r²SCAN-D4//ωB97X-D3(BJ) gives the gas-phase dissociative ionization e⁻ + ZrCl3(OMe) → ZrCl3⁺ + OCH3 + 2 e⁻ (remark: not checked against measurements) a thermochemical onset at 0 K of 12.60 eV.

rev-vdW-DF2//r²SCAN+rVV10 gives the removal of one surface atom as CH4(g) on 4H-SiC(0001), with one H on each top Si atom, after adsorbing 6.1 H per nm² (0.98 nm² cell) (remark: not checked against measurements; a rebuilt layer, which a real surface needn't reach; an upper bound; on the hexagonally stacked one of this polytype's two terraces) an energy of removal at the most favourable site found, using surface ligands where any are needed of 2.98 eV.

r2SCAN meta-GGA gives iron at an interstitial site in α-quartz SiO2 (net spin 3 μB at charge +1 and 4 μB at charge 0, in a metastable form at charge +1) (remark: the spin is unsure; one vibration describes it poorly; such barriers missed their lab check, and real ones can be far lower) an E_b,p (classical, CC diagram, q = 0 before capture) of 1.79 eV.

transition-state theory on rev-vdW-DF2//r²SCAN+rVV10 predicts that the reaction HfCl4 → HfCl3* + Cl* at a full inhibitor layer of 1-hexyne (bound by BuCCH → C6H9* + ½ H2; 5.4 per nm²) on bare (110) face of tungsten (1.48 nm² cell, gas at 10 Pa) (remark: not checked against measurements; from a constrained structure, not a true saddle; other bonds change too; the inhibitors move aside, over an unknown barrier; the top may be a constrained point on the way into the layer; with estimated vibrations) has a log10(k_rev/s⁻¹) at 250 °C of 7.6.

RPBE predicts that Ta self-diffusion along the Σ5 (310)[001] symmetric tilt grain boundary in bcc Ta (remark: the same calculation in r2SCAN missed its lab check) has an activation energy for diffusion along [001] (including any defect formation energy) of 1.74 eV, an activation energy for diffusion along [1-30] (including any defect formation energy) of 1.74 eV and an activation energy difference relative to bulk diffusion, along the easiest direction of -1.84 eV.

PBE0-D3(BJ)//ωB97X-D3(BJ) predicts that the gas-phase dissociation Hf(OMe)3 → Hf(OMe)2 + OCH3 (remark: not checked against measurements) has a bond dissociation energy (BDE) at 0 K of 4.84 eV.

harmonic transition-state theory on RPBE//rev-vdW-DF2 gives Si2H6(ads) → SiH3SiH2(ads) + H(ads) on Mo(110) at a N(CH3)2 precoverage of 4.5 nm⁻² (1.12 nm² cell) (remark: the saddle is mainly another motion than the bond's breaking) a log10 of the reactive uptake coefficient at 300 °C, excluding site blocking by the layer of -20.9.

DD-PBE0 on HSE06 geometries gives the boron–vacancy pair in cubic diamond (C) (charge 0, spin 1/2, about Cs symmetry, nucleus: C with 3 C at 1.49 to 1.51 Å, with the most spin, mean of 2 alike) (remark: may be spin-contaminated) a ¹³C Fermi contact term a of 175 MHz, a ¹³C anisotropic hyperfine parameter b (A∥ = a + 2b) of 51.6 MHz and a net spin within the atom's Voronoi cell of 0.485 electrons.